First-principles data

MACE-MPA-0 (machine-learned potential) gives GeSiC (space group Cm) (remark: doubtful: it relaxed to a cell whose proportions differ from the given one's by over 8%; without LO-TO splitting) a highest zone-center phonon frequency of 796 cm-1.
DFT (r2SCAN) gives Au2Sc2SeS3 (space group Cm) a volume of 25.1 Å³/atom.
DFT (PBEsol) gives Al1 Ta2 (space group Fmmm) a volume of 16.9 Å³/atom.
DFT (r2SCAN) predicts that RbHgInF6 (space group P312) (remark: without LO-TO splitting) has a highest zone-center phonon frequency of 470 cm-1.
mTASK gives Ac1 O6 S1 Sc1 (space group P312) a hole mass (harmonic mean over directions) of 1.153 m_e.
HISS gives wolframite-type ZnWO$_{4}$ a calculated smallest direct gap of 5.402 eV.
r2SCAN+D3(BJ) gives Ca2AlN4 (space group I4/mmm) a density of states within about 0.2 eV of the Fermi level of 0.804 states/eV per atom.
hybrid DFT (HSE06) predicts that Ga1 Li1 Rh2 (space group Fm$\bar{3}$m) has a formation energy of -0.69 eV/atom.
r2SCAN+SOC predicts that TaTi2N3 (space group R32) has a formation energy of -1.48 eV/atom.
optB88-vdW predicts that As2 Ca2 Sr1 (space group P$\bar{3}$m1) ((0001) biaxial strain, ε = +1.2%) has an energy relative to the unstrained cell of 1.903 meV/atom and a mean in-plane stress, positive in tension of 0.820 GPa.
DFT (PBEsol) gives Ir1 Li1 Se2 (space group P$\bar{3}$m1) (same cell size and shape as LiIrS$_{2}$) a lowest optical phonon at the zone centre (negative if imaginary) of 187.6 cm⁻¹.
SevenNet-l3i5 (machine-learned potential) predicts that CNAS (Ca$_{3}$Al$_{3}$Si$_{2}$NbO$_{14}$) has an elastic constant C44 of 38.74 GPa, a Poisson's ratio (Hill average) of 0.317, a longitudinal speed of sound in a polycrystal of 6.806 km/s, a transverse speed of sound in a polycrystal of 3.525 km/s and an elastic Debye temperature of 509.0 K.
DFT (PBEsol) gives Al1 O3 Sc1 (space group R3c) a mean electron effective mass of 2.66 m_e.
DFT (PBEsol) predicts that Cd2 Hg2 Se5 Zn1 (space group R3m) ((10$\bar{1}$0) biaxial strain, ε$_{∥}$ = +2.4%, ε$_{⊥}$ = 0) has an energy relative to the unstrained cell of 11.19 meV/atom and a mean in-plane stress, positive in tension of 2.613 GPa.
PET-MAD-S 1.6 (machine-learned potential) predicts that Ge6 Nb1 Ti2 (space group C222) has a shear modulus (Hill average) of 87.67 GPa, a Young's modulus (Hill average) of 210.5 GPa, a Poisson's ratio (Hill average) of 0.200, a longitudinal speed of sound in a polycrystal of 5.676 km/s, a transverse speed of sound in a polycrystal of 3.474 km/s and an elastic Debye temperature of 454.5 K.
DFT (PBEsol) predicts that Al2 Mg1 Pd1 Pt2 Zr3 (space group Amm2) has a lowest optical phonon at the zone centre (negative if imaginary) of 100.7 cm⁻¹.
LAK predicts that Al5 Cu1 Y1 (space group P4/mmm) has a density of states within about 0.2 eV of the Fermi level of 0.269 states/eV per atom.
SevenNet-l3i5 (machine-learned potential) gives Al1 As1 O1 Zn1 (space group Pca2$_{1}$) (remark: without LO-TO splitting) a highest zone-center phonon frequency of 559 cm-1.
HISS gives Mo9 Nb1 W2 (space group Immm) ((010) biaxial strain, ε = -1.5%) a calculated band gap of 0.00 eV.
hybrid DFT (HSE06) predicts that Hf1 Mg1 N2 (space group R$\bar{3}$m) (uniaxial strain ε = -0.5% along [0001]) has a calculated band gap of 1.86 eV.
DFT (r2SCAN) gives LaTaO4 (space group I41/a) a lattice constant a of 5.408 Å, a lattice constant c of 11.61 Å, a density of 7.510 g/cm³ and a mean distance to the nearest neighbour of 1.976 Å.
PBEsol+DMFT gives Au2 Ni1 Zn1 (space group I$\bar{4}$m2) a largest lasting moment of a d shell in the paramagnet of 0.163 μB, a largest instantaneous moment of a d shell of 0.964 μB and a mass enhancement of the quasiparticles of 1.514.
BEEF-vdW gives KPd2P2 (space group I4/mmm) (remark: without LO-TO splitting) a highest zone-center phonon frequency of 268 cm-1.
LAK gives B1 Sb1 Si2 (space group I$\bar{4}$2d) a calculated band gap of 0.17 eV.